| formula | space group | case | theory | remark | result |
|---|---|---|---|---|---|
| CoPdV₂ | P4/mmm, no. 123 | (110) surface, film thickness 7.4 Å | r2SCAN | - | ⟨dNN⟩ 2.435 Å; z_max − z_min of the slab's atomic positions 5.868 Å; minimum nearest-neighbour distance 2.326 Å |
| ordered In₀.₂₅Al₀.₇₅N | Pm, no. 6 | - | HSE12 | - | calculated maximum bandgap in the neighbourhood of the Fermi energy 3.974 eV; calculated energy gap between occupied and unoccupied states 3.974 eV |
| BaCuIrNi | R3m, no. 160 | (112̄0) surface, film thickness 8.4 Å | r2SCAN | doubtful: it includes the strain energy of another functional's geometry | specific surface energy 1.40 J m-2 |
| CaGaPt₂Sn | P4/nmm, no. 129 | (100) surface, film thickness 8.5 Å | r2SCAN | - | specific surface energy 0.93 J m-2 |